GGA-PBEsol predicts that magnesium-doped Hf₀.₅Zr₀.₅O₂ in the polar Pca2_1 phase, Mg on 6.25% of cation sites with compensating V_O on 3.12% of O sites (biaxially strained (+2%) (001) film, single Hf₁₅Zr₁₅Mg₂O₆₂ SQS, coherent polarization reversal by exchange of the polar and nonpolar spacer layers) (remark: not checked against measurements) has a ferroelectric switching energy barrier of 32.7 meV per formula unit, an energy difference between the reversed and initial states at fixed dopant positions of 26.2 meV per formula unit and a spontaneous polarisation along c, taken as half the switched charge of 40.7 μC/cm2.
CCSD(T)//ωB97X-D3(BJ) predicts that the gas-phase ion-pair formation e⁻ + Ta(NtBu)Cl → TaCl⁻ + NtBu⁺ (rearranged) + e⁻ (remark: not checked against measurements; includes a large, rough spin-orbit shift) has a thermodynamic energy threshold E_thr at 0 K of 11.05 eV.
r²SCAN with half a core hole gives an O atom (neighbours Zn at 1.93 Å (which has 4 O), Zn at 1.96 Å (5 O), In at 2.01 Å (5 O), Zn at 2.07 Å (5 O)) in amorphous In-Zn-O with In:Zn = 2:1 (defect-free quenched configuration #2, spectral broadening 1 eV, measured ZnO peak used as the energy calibration standard) (remark: such values missed their lab check; a learned potential made the glass) an E_onset (O K-edge, σ = 0.25 Mb) of 531.54 eV, an O K-edge XAS centroid (528–548 eV) of 539.22 eV, an O K-edge XAS peak position (1st of 3 peaks) of 535.0 eV, a position of the 2nd of 3 oxygen K-edge absorption peaks of 537.6 eV and an O K-edge absorption peak energy (3rd of 3 peaks) of 545.7 eV.
PBEsol ΔSCF on r²SCAN geometries gives a Hf atom (bonded to 1 N at 2.03 Å and 5 O at 2.11 to 2.21 Å; bonded to the added N; 3.2 Å into the monoclinic HfO2(010) from the electrode's outer plane) at N on O's site (4.5 Å into the monoclinic HfO2(010) from the electrode's outer plane) in a stack of monoclinic HfO2(010) between Mo(110) electrodes with 5.6 more O per nm² (remark: atoms' shifts narrowly missed their lab check; one small model of the interface; without the defect, a final state screened by an electron from the metal, up to 1 eV under the poorly screened one; the frozen core made Hf's shifts 21% too large in test molecules) a Hf 4f binding energy shift with respect to the same atom without the defect of -0.47 eV, an initial-state contribution to the Hf 4f core-level shift relative to the same atom without the defect of -0.61 eV and a Hf 4f ΔBE, final-state part (with defect minus without, same atom) of 0.14 eV.
harmonic transition-state theory on r²SCAN+rVV10//rev-vdW-DF2 gives the dissociation of adsorbed (CH₃)₂NNH₂ into adsorbed CH₃N(CH₂)NH₂ and H on the Ir(111) surface precovered with 1.9 MeCp ligands per nm² (A = 1.61 nm²) (remark: the same calculation in rev-vdW-DF2 missed its lab check on clean surfaces' barriers; may be too fast, as any rise to the separated fragments isn't counted) a log10 of the rate constant of the forward reaction in s⁻¹ at 200 °C of 5.5, a log10 of the rate constant of the forward reaction in s⁻¹ at 300 °C of 6.7 and a log10 of the rate constant of the forward reaction in s⁻¹ at 400 °C of 7.6.
LC-ωPBE gives a threefold-coordinated Si atom with one dangling bond and three O neighbours, near the interface between SiO₂ and Si(110) (4.3 Å into the amorphous SiO2 from interface 2, total charge 0, reaction: Si• + HCl → Si-Cl + H) (remark: one path at one site in one model; the path dips below its end; not checked against measurements) a final-state energy on the reaction path, measured from the unreacted neutral dangling bond and isolated HCl of -0.04 eV.
r²SCAN ΔSCF on r²SCAN+rVV10 geometries predicts that an Al atom (in AlCl2; bonded to 2 Cl, and to 3 Co of the surface) of the adsorbed product of the step AlCl3 → AlCl2* + Cl* on bare Co(0001) (coverage 1.19 per nm²) (remark: not checked against measurements; the product may have lower forms) has a XPS chemical shift of Al 2p3/2 vs. Al bonded to 3 Cl in AlCl₃(g) (adsorbate-free surface work function added) of -4.10 eV, an Al 2p3/2 binding-energy shift excluding final-state relaxation, with the pre-adsorption surface work function added (reference: Al bonded to 3 Cl in gas-phase AlCl₃) of -0.79 eV and a final-state (FS) term of the Al 2p3/2 CLS (ref. Al bound to 3 Cl in AlCl₃ gas, adsorbate-free surface WF added) of -3.31 eV.
LAK on r²SCAN geometries predicts that an O atom (bonded to 3 Ga at 1.85 to 1.89 Å) (the highest in coupling of 3 such) in amorphous Ga-Zn-O with Ga:Zn = 5:1 (melt-quench model no. 6, without defects) (remark: such values missed their lab check; a learned potential made the glass) has an electric quadrupole coupling constant C_Q of the O-17 nucleus of 5.97 MHz.
RPBE on r²SCAN geometries gives dissolved Mg in Nb2N (P-31m) (rich limits set by the pure elements or spontaneous vacancies, ignoring other compounds) (remark: the same calculation in r2SCAN missed its lab check) an equilibrium activation energy Q for diffusion via Nb vacancies in the Nb-rich limit, measured from its lowest-energy site of 5.70 eV and a Q (V_Nb mechanism, equilibrium, N-rich, from the most stable site) of 4.48 eV.
HSE06-D3(BJ)//r²SCAN+rVV10 with a CCSD(T) cluster correction predicts that the reaction O-H* + GeCl4 + NH3 → O-GeCl3* + NH3·HCl (first ligand exchange) on α-cristobalite SiO2(101) with 4.9 single silanols per nm² (1.63 nm² cell) (remark: r2SCAN+rVV10 missed its lab check on barriers) has an intrinsic activation energy (adsorbed state to transition state) of 0.27 eV, an energy of the activated complex with the isolated reactants taken as zero of -0.91 eV and a ΔE‡_rev (adsorbed products → TS) of 0.81 eV.
LAK on r²SCAN geometries gives a Zn atom (with a share of the trapped electrons; neighbours O at 1.99, 2.00 and 2.06 Å; nearest metal Ga at 2.56 Å; 4.32 Å from the defect) at interstitial H (charge -1; as a hydroxyl; nearest metals Ga at 2.4 Å, Ga at 2.4 Å, Ga at 2.7 Å, Zn at 2.8 Å and Ga at 3.1 Å) in amorphous Ga-Zn-O with Ga:Zn = 2:1 (remark: such values missed their lab check; a learned potential made the glass; metals trap two of the electrons; includes a lasting rearrangement of the glass; the sign means little, as η is near 1) a ⁶⁷Zn NQCC (C_Q) of -13.4 MHz and an electric field gradient asymmetry parameter of 0.91.
r²SCAN molecular dynamics gives a recoiling B atom in BN (F-43m) (bonded to 4 N, 184-atom cell at 0 K, kicked along [-1 1 0.2], 43° from pointing at a bonded neighbour, on a line that passes 0.3 Å from the B atom 2.5 Å ahead, one trajectory after a recoil of 117 eV) a potential energy increase ΔU with respect to the ideal lattice after 1.98 fs of 10.00 eV, a potential energy increase ΔU with respect to the ideal lattice after 2.99 fs of 16.22 eV, a potential energy increase ΔU with respect to the ideal lattice after 4.59 fs of 40.90 eV, a potential energy increase ΔU with respect to the ideal lattice after 6.85 fs of 29.17 eV, a potential energy increase ΔU with respect to the ideal lattice after 10.2 fs of 29.20 eV and a potential energy increase ΔU with respect to the ideal lattice after 15.04 fs of 49.48 eV.
r²SCAN ΔSCF on r²SCAN+rVV10 geometries predicts that a C atom (in C5HF6O2; bonded to 3 F and C; one of 2 alike) of reacted hexafluoroacetylacetone (enol) (split into C5HF6O2 (on N and Si) and H (on N)) on clean (0001) surface of β-Si₃N₄ (adsorption density 0.67 nm⁻²) (remark: not checked against measurements; the surface is metastable, as it has a lower form; other products may be lower) has a C 1s core-level shift relative to C bonded to 3 F and C in gas-phase Hhfac, averaged over 2 such atoms of -1.78 eV, an initial-state part of the C 1s shift (relative to C bonded to 3 F and C in gaseous Hhfac, a mean over 2 such atoms) of -0.56 eV and a final-state (screening) part of the C 1s shift (relative to C bonded to 3 F and C in gaseous Hhfac, a mean over 2 such atoms) of -1.22 eV.
PBEsol on HSE06 geometries gives a Cr dopant on an Al site in wurtzite aluminum nitride (P6₃mc) (charge 0, spin 3/2, about Cs symmetry, nucleus: Al with 4 N at 1.85 to 1.90 Å, 3.15 Å from the atom with the most spin, mean of 2 alike) (remark: the isotropic part lacks core polarization) an isotropic ²⁷Al HFCC of 6.87 MHz and a ²⁷Al dipolar hyperfine coupling b (A_∥ = a_iso + 2b) of 0.55 MHz.
PBEsol on rescaled r²SCAN geometries predicts that a substrate-free layer, 1.09 nm thick, parallel to the (112) plane of niobium phosphide (I4₁md) (10-atomic-layer slab, asymmetric termination, ordered O adsorption on the Nb-terminated top side at a coverage of 3.4 × 10¹⁴ atoms/cm²) (remark: this method missed its lab check on elements' work functions) has an average work function of the top and bottom surfaces of 4.66 eV.
r²SCAN predicts that ZrB2 (P6/mmm) (AlB2-type structure, in tension along [10-10], other stresses relaxed) has a length of the most stretched B–B bond at 0% tensile strain of 1.829 Å, a length of the most stretched B–B bond at 1% tensile strain of 1.850 Å, a length of the most stretched B–B bond at 2.5% tensile strain of 1.884 Å, a length of the most stretched B–B bond at 5% tensile strain of 1.949 Å, a length of the most stretched B–B bond at 7.5% tensile strain of 2.040 Å and a length of the most stretched B–B bond at 8.8% tensile strain of 2.100 Å.
r²SCAN predicts that In in solid solution in titanium carbide (Fm3̄m) (chemical-potential range limited by precipitation of the pure elements or by vacancies forming spontaneously, without other compounds as competing phases) (remark: not checked against measurements) has a Q_int (equilibrium, Ti-rich, from the most stable site) of 8.10 eV and a Q_int (equilibrium, C-rich, from the most stable site) of 8.79 eV.
r²SCAN gives a N dopant on a S site complexed with a Se dopant on a S site in 2H-molybdenum disulfide (2H polytype, at the measured lattice, charge 0, C1 symmetry, local vibrational mode: the 4th highest of 4, mostly of atoms other than the defect's N, in a phonon gap) a greater of the fractional contributions to the mode kinetic energy from the 2 Mo neighbours 2.00 Å away from the N of the defect of 0.19, a mode KE fraction on one Mo at 2.00 Å from defect N (lower of 2 values) of 0.19, a fraction of the mode's kinetic energy on a Mo atom 2.01 Å from the defect's N atom of 0.14 and a fractional contribution to the mode kinetic energy from a Se atom in the neighbourhood of the defect of 0.04.
HSE gives V_O+H near the interface of Al₂O₃ and In-terminated InP(001) (0.1 Å into the amorphous Al2O3 from interface 1, the upper cation-terminated (001) face of InP against Al2O3) (remark: one site in one model; the passivant doesn't stay bonded at the defect) a total spin moment in charge state +3 of 0.00 Bohr magnetons, a distance from the H atom to its nearest bonded neighbor, O, in the +3 charge state of 0.969 Å and an atomic charge of H in the intrinsic atomic orbital basis, charge state +3 of 0.39 e.
G0W0@ωB97X-D3(BJ)//ωB97X-D3(BJ) gives gaseous Ir(SiH3) (name: (silyl)iridium) (remark: not checked against measurements) a binding energy of the occupied level numbered 1 from the HOMO, degenerate sets counted once of 8.4 eV, a binding energy of the occupied level numbered 2 from the HOMO, degenerate sets counted once of 8.7 eV, a binding energy of the occupied level numbered 3 from the HOMO, degenerate sets counted once of 9.4 eV, a binding energy of the occupied level numbered 4 from the HOMO, degenerate sets counted once of 9.4 eV, a binding energy of the occupied level numbered 5 from the HOMO, degenerate sets counted once of 9.6 eV and a binding energy of the occupied level numbered 6 from the HOMO, degenerate sets counted once of 10.3 eV.
HISS + one-dimensional multiphonon theory with HSE06 coupling predicts that a C-on-Si antisite complexed with a F dopant on a C site in 4H-silicon carbide (P6₃mc) (on h-site Si and k-site C, then h-site C and h-site Si after taking an electron, spin moment 1 μB for charge -2 and 0 μB for charge -3, metastable state at charge -3) (remark: one charge is never the lowest (negative U); depends on where the coupling is taken; such values missed their lab check badly, and real capture can be far faster) has an electron capture cross section by direct multiphonon emission at 300 K for the defect in charge state -2 of 7.8e-21 cm².
B3LYP-D4/C-PCM predicts that the intermediate in the aqueous cleavage of the Si-O bond of Si-OH at a corner of the cube Si8O12, whose other corners bear H (a cluster model of SiO2) by water (helped by H3PO4) (3 further explicit waters, etchant at 1 mol/L, associative path; at this point: adduct) (remark: a structure keeps a stray imaginary mode) has a Si–O distance to the leaving group of 1.947 Å.
PBEsol on r²SCAN geometries gives Li in solid solution in titanium monosilicide (Pnma) (chemical-potential range limited by precipitation of the pure elements or by vacancies forming spontaneously, without other compounds as competing phases) (remark: not checked against measurements) a Q_int (equilibrium, Ti-rich, from the most stable site) of 3.73 eV and a Q_int (equilibrium, Si-rich, from the most stable site) of 3.90 eV.
ωB97M-V/SMD//B3LYP-D4 gives the aqueous cleavage of the Si-N bond of SiCl(OH)2-NHSiH3 (a cluster model of nitride with leftover Cl) by F⁻ with NH4⁺ (reactants plus 3 explicit H2O, preformed etchant complex conc. 1 M, associative mechanism) (remark: this method missed its lab check) a G(reactant complex) − G(separated reactants) at 25 °C of 8.2 kJ mol⁻¹, a relative Gibbs energy of TS1 (Si-F formation, 25 °C, separated reactants taken as zero) of 28.0 kJ mol⁻¹, a Gibbs energy change from the separated reactants to the first intermediate (adduct) at 25 °C of -13.5 kJ mol⁻¹, a ΔG(separated reactants → TS2) at 25 °C (H transfer) of 52.6 kJ mol⁻¹, a relative free energy at 25 °C of the adduct formed as the second intermediate, with the sum of the isolated reactants set to zero of 10.6 kJ mol⁻¹ and a Gibbs free energy of TS3 (H transfer) relative to the separated reactants at 25 °C of 17.1 kJ mol⁻¹.